First-principles data

Compound  Space group  Method  Energy of mixing from Y2Hf2O7 and Y2Zr2O7 in the Fd-3m structure [meV/atom]
ZrHfY2O7  #74  GGA-PBE  0.263